Calculated properties

vdW-DF3-opt1 predicts that a neutral missing Li atom (next to 3 As, 1 Li and 2 Na) in monoclinic Cs2NaLi3As2 (Pm) (32-atom supercell, elemental reference states) has a ΔEf of 1.09 eV.
GGA-PBEsol gives orthorhombic MnIrCoSi (Imm2) a volume of 12.1 Å³/atom.
rVV10 predicts that the (100) facet of tetragonal CaGa2Al2 (P4/nmm) (slab thickness = 4.3 Å) (remark: doubtful: it includes the strain energy of another functional's geometry) has a surface formation energy of 0.82 J/m².
r²SCAN gives a thin film exposing the (101) face of Fe2Co2Pd (thickness t ≈ 11 Å (ordered-cell indices), Ir substitution at the outermost Co sites) a magnetic moment of 1.86 μB per atom.
SevenNet-0+D3(BJ) (machine-learned potential) gives hexagonal RbTe (P-62m) (remark: doubtful: it relaxed to a cell whose proportions differ from the given one's by over 8%) a volume of 44.3 Å³/atom.
HSE12+SOC gives the (100) facet of tetragonal BaZn2AlSn (I4mm) (slab thickness = 4.6 Å) a D(E) averaged from about 0.2 eV below to about 0.2 eV above EF of 0.376 states/eV per atom.
LDA gives triclinic SrBaCdPbTe4 (P-1) (remark: doubtful) a directionally averaged hole effective mass (harmonic mean) of 0.488 m₀.
GGA-PBEsol predicts that the (010) facet of monoclinic CuIn2Se3Cl (Cm) (slab thickness = 8.2 Å) has an electron affinity χ of 4.57 eV.